germanium-doped Hf0.5Zr0.5O2 in the polar Pca2_1 phase, Ge on 6.25% of cation sites, film orientation (111), biaxial strain +2%, alloy model: one Hf15Zr15Ge2O64 SQS, domain state: single, tensor axes: 1 = long axis, 3 = P direction from the fluorite reference | r2SCAN (remark: not checked against measurements; functionals disagree widely) | 33 component of the piezoelectric stress tensor e: -3.80 C/m2
wurtzite-type AlN with zinc substituted on 25% and zirconium on 25% of the cation sites, fully relaxed, single Al24Zn12Zr12N48 SQS, single domain | r²SCAN+rVV10 (remark: not checked against measurements) | 33 component of the piezoelectric stress tensor e: 2.74 C/m2 | 31 component of the piezoelectric stress tensor e: -0.59 C/m2 | 15 component of the piezoelectric stress tensor e: -0.30 C/m2 | substrate-clamped piezoelectric coefficient (e31,f): -2.24 C/m2